{"formula": "Nd2B5C3", "sg": "Amm2", "xc": "r2SCAN meta-GGA", "ρ(300 K) for 8 nm × 8 nm wire from r2SCAN [μΩ cm]": 42.0}